Q: What does CCSD(T)//ωB97X-D3(BJ) give for the gas-phase abstraction Al(CH3)2Cl + CH3 → Al(CH2)(CH3)Cl + CH4 (remark: the same calculation in ωB97M-V missed its lab check on activation energies)?
A: The ΔH‡(298 K) relative to separated reactants on the doublet surface is 47.7 kJ mol⁻¹.

Task: estimate the PW6B95-D3(BJ)//ωB97X-D3(BJ) result for SiH2I2 + N2H4 → SiHI2NHNH2 + H2 (gas-phase protonolysis) (remark: the same calculation in ωB97M-V missed its lab check on activation energies).
Answer: enthalpy barrier at 298 K with respect to the free reactants on the singlet potential energy surface 123.5 kJ mol⁻¹

Task: estimate the ωB97M(2)//PBE0-D3(BJ) result for the gas-phase reaction GeMe3Et → GeHMe3 + C2H4 (remark: not checked against measurements).
Answer: one-step activation enthalpy at 298 K 402.5 kJ mol⁻¹

Task: estimate the ωB97M-V//ωB97X-D3(BJ) result for the gas-phase reaction of W(CO)5 with CH4 giving the oxidative-addition product WH(CH3)(CO)5 (remark: this method missed its lab check on activation energies).
Answer: enthalpy barrier at 298 K with respect to the free reactants on the singlet potential energy surface 65.2 kJ mol⁻¹

Q: What does r2SCAN-D4//PBE0-D3(BJ) give for the gas-phase reaction SnMe3(NEtMe) → SnHMe3 + MeN=CHMe (remark: not checked against measurements)?
A: The one-step activation enthalpy at 298 K is 220.1 kJ mol⁻¹.

Q: What does PBE0-D3(BJ)//ωB97X-D3(BJ) give for the gas-phase protolysis MoH2Cp2 + HCOOH → MoH2(HCOO)Cp + CpH (remark: the same calculation in ωB97M-V missed its lab check on activation energies; the saddle lies below the separated products)?
A: The enthalpy barrier at 298 K with respect to the free reactants on the singlet potential energy surface is 133.2 kJ mol⁻¹.

Q: What does ωB97M-V//ωB97X-D3(BJ) give for the addition reaction RuO4 + SiH4 → RuO2(SiH3O)(OH) in the gas phase (remark: not checked against measurements)?
A: The enthalpy barrier at 298 K with respect to the free reactants on the singlet potential energy surface is 32.2 kJ mol⁻¹.

Task: estimate the PBE0-D3(BJ) result for the gas-phase reaction Sn(OiPr)4 → Sn(OH)(OiPr)3 + propene (remark: not checked against measurements).
Answer: one-step activation enthalpy at 298 K 238.9 kJ mol⁻¹ and ΔS‡ (298 K, 1 bar), one step 22 J/(mol K)

Q: What does r2SCAN-D4//ωB97X-D3(BJ) give for the gas-phase abstraction Si(CH3)3(N(CH3)2) + CH3 → Si(CH2)(CH3)2(N(CH3)2) + CH4 (remark: the same calculation in ωB97M-V missed its lab check on activation energies)?
A: The ΔH‡(298 K) relative to separated reactants on the doublet surface is 34.6 kJ mol⁻¹.

Q: What does PBE0-D3(BJ)//ωB97X-D3(BJ) give for the gas-phase ligand exchange Pt(MeCp)(CH3)3 + SiH3N(CH3)2 → Pt(N(CH3)2)(MeCp)(CH3)2 + SiH3CH3 (remark: not checked against measurements)?
A: The enthalpy barrier at 298 K with respect to the free reactants on the singlet potential energy surface is 166.3 kJ mol⁻¹.

Task: estimate the ωB97M(2)//ωB97M-V result for the gas-phase reaction Hf(OEt)4 → HfH(OEt)3 + MeCHO (remark: not checked against measurements; the saddle lies below the separated products).
Answer: one-step activation enthalpy at 298 K 201.1 kJ mol⁻¹

Q: What does ωB97M(2)//PBE0-D3(BJ) give for the gas-phase reaction PH2(iBu) → PH3 + Me2C=CH2 (remark: not checked against measurements)?
A: The one-step activation enthalpy at 298 K is 294.5 kJ mol⁻¹.